Simulation summary

formula  space group  case  method  remark  result
one adsorbed Cu atom on an Ir(110) substrate  -  -  RPBE  the same calculation in r2SCAN+rVV10 missed its lab check on barriers  Ea for hopping along the fast-diffusion direction 0.547 eV; second-lowest directional hopping barrier for surface diffusion 0.971 eV; barrier for replacement of a surface-layer atom by the adatom (exchange process) 1.229 eV
baddeleyite-type HfO2  -  yttrium substituting for hafnium neighboring an oxygen monovacancy, charge 0, spin 1/2, on the O site with 3 Hf at a mean 2.08 Å, about C1 symmetry, nucleus: O with 2 Hf at 2.02 to 2.04 Å and 1 Y at 2.23 Å, 3.68 Å from the atom with the most spin  r2SCAN on HSE06 geometries  -  oxygen-17 quadrupole coupling constant (QCC) 1.40 MHz; Voronoi spin population of the atom 0.029 electrons
elementary step *SiH → *H + *Si on Rh(211)  -  -  rev-vdW-DF2  not checked against measurements  reaction energy with each species adsorbed separately -0.36 eV
cleavage of the Ga(OH)2–F bond in gas-phase GaF(OH)2  -  -  ωB97M-V//ωB97X-D3(BJ)  not checked against measurements  dissociation energy at 0 K 5.30 eV
the gas-phase dissociative ionization e⁻ + AgO → Ag⁺ + O + 2 e⁻  -  -  B2GP-PLYP-D3(BJ)//ωB97X-D3(BJ)  not checked against measurements  thermochemical reaction threshold ΔE(0 K) 9.40 eV
TiN(111) with a full O layer on the sites of the next N layer and one third of the O terminated by H, versus amorphous SiO2 (4.1 OH/nm²)  -  initial uptake of tricarbonyl(trimethylenemethane)ruthenium after the inhibitor acetic acid (100 Pa; a full layer wherever it stays), precursor at 10 Pa  transition-state theory on optB88-vdW//r2SCAN+rVV10 (no better than guessing on published processes)  r2SCAN+rVV10 missed its lab check on sticking probabilities; first steps on ideal surfaces, not a film's selectivity; one patch of a glass that a learned potential made; the limits are for a further step that takes 1 s or no time; the reference surface relaxed to a lower form; the slab has a lower form; this approach missed its lab check on selectivity; uptake on SiO2 may be too high; uptake on oxidised TiN is rough  lower end of the estimated range of log10 of the oxidised TiN versus SiO2 uptake-rate ratio at 150 °C 4.1; upper limit of lg(R_TiN,ox/R_SiO2) at T = 150 °C 5.7
D019 MoIr3  -  -  RPBE  not checked against measurements  AFS (sum of spin-up and spin-down) 32.7 Å⁻²; average Fermi velocity 5.34 ×10⁵ m/s; density of states at the Fermi level 0.622 states/(eV atom)
a vacancy of In in free-standing monolayer InSe  -  -  r2SCAN+rVV10+SOC  one charge is never the lowest in HSE06 (negative U); such values missed their lab check  charge-state transition level (+/0) referenced to the VBM 0.47 eV; donor ionization energy (+/0) 1.58 eV; ε(+1/0) vs. vacuum -5.77 eV; acceptor ionization energy (0/-) 0.65 eV; charge-state transition level (0/-) under the CBM 1.40 eV; ε(0/-1) vs. vacuum -5.59 eV
polar Pca2₁ ZrO2 containing Fe on 6.25% of cation sites together with compensating O-site vacancies on 1.56% of O sites  -  stress-free, one quasi-random Zr30Fe2O63 cell  PBEsol  not checked against measurements  average ion-clamped dielectric constant ε∞ 5.68
gaseous cyclo[CH(CH3)CHCHCHCH]  -  -  ωB97X-D3(BJ)  -  dipole moment 0.47 D
gas-phase dissociative electron attachment e⁻ + HfCp(OMe)2 → HfCp(OMe) + OCH3⁻  -  -  r2SCAN-D4//ωB97X-D3(BJ)  not checked against measurements  thermochemical reaction threshold ΔE(0 K) 3.65 eV
Y–Sc co-doped polar o-phase HfO2 (Pca2_1) with Y on 3.12% and Sc on 3.12% of cation sites, compensated by vacancies on 1.56% of O sites  -  stress-free, one quasi-random Hf30YScO63 cell  r2SCAN  not checked against measurements  unit-cell edge length a 5.250 angstrom; b-axis length 5.040 angstrom; c-axis length 5.081 angstrom
gas-phase reaction Zn(NH2)2 → Zn(NH2) + NH2  -  -  PBE0-D3(BJ)  not checked against measurements  bond dissociation energy at 298 K (as an enthalpy) 342.8 kJ/mol; ΔS(298 K, 1 bar) for the reaction 153 J/(mol K)
α-cristobalite SiO2(101) with 4.9 single silanols per nm²  -  reaction O-Ru(EtCp)* + O3 → O-Ru(EtCpO3)* (oxidant's insertion; following O-H* + Ru(EtCp)(dmpd) → O-Ru(EtCp)* + Hdmpd; the grafted Ru is bonded to one O and one OH of the surface; dmpd = 2,4-dimethylpentadienyl), 1.63 nm² cell  r2SCAN+rVV10  not checked against measurements; a spin crossing wasn't calculated; its electronic state is in doubt; one determinant describes ozone poorly  TS energy vs. separated reactants -0.51 eV; reverse barrier 0.90 eV
amorphous InGaZnO4  -  In atom (bonded to 5 O and 1 H; to 6 O without the defect; 2.09 Å from the defect) at an O vacancy holding one H (charge -1; as H on metal; the missing O was bonded to 3 In and 1 Ga; nearest metals Ga at 2.0 Å, Ga at 2.2 Å, In at 2.3 Å, In at 2.3 Å and In at 2.9 Å)  HSE06 on r2SCAN geometries  such values missed their lab check, which had only other elements; a learned potential made the glass; metals trap two of the electrons, and in HSE06 such forms are almost never as stable as charge +1; includes a lasting rearrangement of the glass  C_Q(¹¹⁵In) -132 MHz
Cl_O defect in a-In-Ga-Zn-O with a cation ratio of In:Ga:Zn = 1:3:2  -  at an O site originally bonded to Ga at 1.84 Å, Zn at 1.98 Å, Ga at 2.01 Å, Zn at 2.16 Å  HISS  a learned potential made the glass; not checked against measurements; one site in one model; a lower form of another sort isn't counted  reaction energy Er for occupying the vacant O site from ½Cl2 (charge state going from 0 to +1, electron chemical potential at the CBM, negative if downhill) -0.53 eV; reaction energy Er for occupying the vacant O site from ½Cl2 (charge state going from +2 to +1, electron chemical potential at the CBM, negative if downhill) -1.06 eV
alpha-Al2O3  R-3c  Ni on Al's site, charge -1, 2 unpaired electrons, no free-carrier scattering, 1e20 defects/cm³, averaged over directions  PBEsol (partly with r2SCAN force constants) + T-matrix and Boltzmann transport  the same calculation in r2SCAN missed its lab check on dopants that give free carriers; the defect's scattering is probably a little low; leaves out scattering by the defect's spin or reorientation  lattice thermal conductivity at room temperature with a boundary scattering length of 20 nm 11.2 W/mK; lattice thermal conductivity at room temperature with a boundary scattering length of 100 nm 18.0 W/mK; lattice thermal conductivity at room temperature with a boundary scattering length of 1000 nm 26.3 W/mK
loss of one H atom from adsorbed CH3CCH to the W(110) surface, leaving CH2CCH* and H*  -  -  RPBE//rev-vdW-DF2  -  forward activation barrier from the adsorbed reactant 0.79 eV; apparent activation energy relative to the gas-phase reactant -2.74 eV
rutile TiO2 with 1 Ti replaced by Al and 1 interstitial hydrogen in a supercell of 16 formula units  -  lowest arrangement found, stress-free, space group P1, the ideal rutile cell's axes a ≤ b, single domain at 0 K and fixed strain  LDA  the same calculation in r2SCAN+rVV10 missed its lab check; the rutile cell can't hold a distortion that may lower it; undoped rutile TiO2 comes out much too soft  effective dielectric constant along the c axis over a ±1 MV/cm field range 175; polarization change ΔP from 0 to 1 MV/cm along the stiffer of the ±c directions 15.13 μC/cm2; energy-storage density W at E = 1 MV/cm (E ∥ c, stiffer polarity) 7.09 J/cm³; induced polarization P_ind at E = 1 MV/cm (along c, softer polarity) 15.61 μC/cm2; stored energy density at 1 MV/cm along c (softer field polarity) 7.38 J/cm³
Mo–O bond scission in MoO(N(CH3)2)* to form Mo(N(CH3)2)* and O* on Mo(321)  -  -  r2SCAN+rVV10//rev-vdW-DF2  this method puts whole depositions too far uphill  reaction energy with each species adsorbed separately 0.04 eV
aniline adsorbed on Si(100)-(2×1), with one Cl on each dimer atom  -  coverage 0.85 per nm², intact  RPA+rSE@PBEsol//r2SCAN+rVV10  not checked against measurements  E_ads (negative for stable adsorption) -0.37 eV
rutile TiO2 with 2 Ti replaced by Nd and 1 oxygen vacancy in a supercell of 12 formula units  -  lowest arrangement found, stress-free, space group P1, the ideal rutile cell's axes a ≤ b, single domain at 0 K and fixed strain  LDA  the same calculation in r2SCAN+rVV10 missed its lab check; the rutile cell is partly reconstructed; the rutile cell can't hold a distortion that may lower it; the cell is polar, so this may be a frozen ferroelectric's response; undoped rutile TiO2 comes out much too soft  smallest eigenvalue of the static dielectric tensor 32.2; intermediate principal static dielectric constant 49.0; ε_static (largest eigenvalue) 56.0
clean monoclinic ZrO2(-111) surface  -  F atom (in F5W; bonded to W, and to Zr of the surface; F-W 2.06 Å, F-surface Zr 2.19 Å) of reacted WF6 (split into F5W (on O and Zr) and F (on Zr)), coverage 0.75 per nm²  HSE06 ΔSCF on r2SCAN+rVV10 geometries  its lab check passed, but had no case like this; other products may be lower  F 1s core-level binding energy (CLBE, from the surface's pre-adsorption vacuum level, aligned to one measured peak) 690.30 eV
single Ir atom adsorbed on the Cu(110) surface at a biaxial tensile strain of 3%  -  -  transition-state theory on RPBE with r2SCAN+rVV10's prefactor  not checked against measurements; the adatom is metastable, as it's lower once it enters or rearranges the surface  hopping rate per path in the second easiest direction at 25 °C 6e-18 s⁻¹; hopping rate per path in the second easiest direction at 100 °C 5e-12 s⁻¹; hopping rate per path in the second easiest direction at 250 °C 2.9e-05 s⁻¹; hopping rate per path in the second easiest direction at 400 °C 0.16 s⁻¹
reactant-side complex (SiCl3(CH2CH2CH3) + HOSiH2OSiH2OH → SiCl2(CH2CH2CH3)(OSiH2OSiH2OH) + HCl, gas phase)  -  singlet; second reactant: a molecular model of a pair of neighbouring silanols; surface modeled: silica  ωB97X-D3(BJ)  -  entropy difference ΔS vs. free reactants (298 K, 1 bar) -175.1 J/(mol K); Σq_Hirshfeld (atoms of reactant 1) 0.07 e
the aqueous equilibrium [Al(H2O)6]³⁺ + C2H4NO2⁻ ⇌ [Al(C2H5NO2)(OH)(H2O)4]²⁺ + H2O  -  ligand, in any protonation state: glycinate  ωB97M-V/SMD//B3LYP-D4 with no outer waters  this method missed its lab check; the method's mean absolute error on like measurements is 8.1 log units  log10 of the stability constant at 25 °C 19.1; standard reaction Gibbs energy at 25 °C -109.1 kJ/mol
Ta(NMe2)5 adsorbed on bare β-Ga2O3(010)  -  coverage 0.73 per nm², intact  r2SCAN+rVV10  partly dissociated, with a bond stretched by over 18%; the surface is metastable, as it has a lower form; at best metastable, as a reacted form is lower in r2SCAN+rVV10  substrate deformation energy E_def,sub 1.68 eV; E_def(adsorbate) 4.32 eV; interaction energy (E_int) of the distorted fragments, adsorbate and surface -9.47 eV; dispersion component of the adsorption energy from the nonlocal correlation functional -1.14 eV
Al(CH3)Cl* dissociation to Al(CH3)* + Cl* on the IrAl(110) surface exposing both Al and Ir  -  -  harmonic transition-state theory on optB88-vdW//rev-vdW-DF2  the same calculation in rev-vdW-DF2 missed its lab check on barriers  log10 of the forward rate coefficient in s⁻¹ at 200 °C 10.0; log10 of the forward rate coefficient in s⁻¹ at 300 °C 10.5; log10 of the forward rate coefficient in s⁻¹ at 400 °C 10.8; base-10 logarithm of the per-site reverse rate constant in s⁻¹ at 300 °C and unit coverages 11.4
Y3SnC  Pm-3m  r2SCAN structure  LAK + Boltzmann transport with a constant mean free path  the same calculation in r2SCAN missed its lab check  apparent carrier conc. n_Hall at 295 K (from magnitude of avg. RH) 1.06 ×10²² cm⁻³; μH/λ at 295 K (mean free path λ in nm) 2.58 cm2/V·s
loss of a C atom from CCHC(C)CHCHCC* to the Ru(0001) surface, leaving CCHCHC(C)CHC* + C*  -  -  r2SCAN+rVV10//rev-vdW-DF2  the same calculation in rev-vdW-DF2 missed its lab check  forward activation barrier from the adsorbed reactant 1.07 eV
Os  P6_3/mmc  neutral lattice vacancy  RPBE on rescaled r2SCAN geometries  not checked against measurements  E_f 3.1 eV
phosphorus-substituted Al0.75Sc0.25N in the wurtzite structure at an anion-site concentration of 2.08%  -  stress-free, one quasi-random Al36Sc12PN47 cell  r2SCAN+rVV10  -  average Bader charge of Al 2.49 e; average Bader charge of Sc 1.89 e; average Bader charge of N -2.34 e; average Bader charge of P -2.21 e